Calculated properties

crystal, space group, method, number of 4d electrons per yttrium atom in filled states, centre of gravity of the occupied Y 4d states with respect to the Fermi energy [eV], number of 3d electrons per cobalt atom in filled states, centre of gravity of the occupied Co 3d states with respect to the Fermi energy [eV], number of 4d electrons per ruthenium atom in filled states, centre of gravity of the occupied Ru 4d states with respect to the Fermi energy [eV]
Y6Co2Ru, Immm, DFT (r2SCAN), 2.1, -1.47, 7.9, -1.62, 7.5, -1.58